crystal	symmetry	case	functional	remark	result
Ti4Ru5Sn	P4/mmm	-	MACE-MPA-0 (machine-learned potential)	-	V/N 15.0 Å3/atom
(11-20)-oriented RbLiRhF6 surface	P312	5.3 Å thick layer	r2SCAN meta-GGA	-	surface energy per unit area 0.72 J/m^2
Zr3CoGe2	Pnma	-	r2SCAN+rVV10	-	near-Fermi-level density of states (DOS, window half-width ≈ 0.4 eV) 0.642 states/eV per atom
(010)-oriented Sc3Rh surface	Pnma	8.4 Å thick layer	optPBE-vdW	-	near-Fermi-level density of states (DOS, window half-width ≈ 0.2 eV) 1.497 states/eV per atom
CuCdAlS3	Cm	-	HSE06 hybrid DFT	-	cell parameter a 12.87 Å; lattice constant b 3.850 Å; c 5.559 Å; density 3.991 g/cc; mean NN distance 2.304 Å; angle between the a and c axes of the conventional cell 115.4 degrees
(100)-oriented SrFeO2Cl surface	C2/m	9.5 Å thick layer	HSE12s	not the ground state	theoretical E_gap 2.56 eV
Ga6Al2N5P3	Cm	-	vdW-DF-cx	-	near-Fermi-level density of states (DOS, window half-width ≈ 0.4 eV) 0.036 states/eV per atom
ordered CoSi0.5Ge1.5	Pn-3m	-	SOGGA11	-	V/N 14.9 Å3/atom
CuHg2BSe4	I-4	Zn_Cu defect, 1/5 substitution	r2SCAN meta-GGA	-	substitutional energy -0.32 eV
(100)-oriented Nb3Ge2 surface	P4/mbm	3.4 Å thick layer	r2SCAN meta-GGA	-	workfunction 4.33 eV
(100)-oriented SrAg2Zn2 surface	P4/nmm	8.9 Å thick layer	HSE06 hybrid DFT	-	workfunction 3.37 eV
SnMoO4	I41md	-	r2SCAN meta-GGA	not the ground state	cell parameter a 6.639 Å; c 6.411 Å